Computed values

formula & space group & functional & magnetization M [μ_B/atom] \\
\hline
NaCl-type GaTe & - & r²SCAN & 0.00 \\
Bi$_{3}$PbS$_{6}$ & No. 36 & r2SCAN+rVV10 & 0.00 \\
Ba$_{4}$SbCl$_{5}$ & No. 31 & r²SCAN & 0.00 \\
InAuSr & No. 62 & r²SCAN & 0.00 \\
NaAsF$_{6}$ & No. 225 & r2SCAN+rVV10 & 0.00 \\
U2Ru12Si7 & P-6 & r²SCAN & 0.00 \\
MgNaBO$_{3}$ & No. 12 & r²SCAN & 0.00 \\
CuMg$_{4}$ & No. 87 & OFR2 & 0.00 \\
Ir$_{4}$YCa & No. 216 & r2SCAN+rVV10 & 0.00 \\
CdHCl3 & P21/m & r2SCAN+rVV10 & 0.00 \\
AuLaSrS$_{3}$ & No. 63 & r2SCAN+rVV10 & 0.00 \\
Rb2LiPO4 & Cmc21 & r2SCAN+rVV10 & 0.00 \\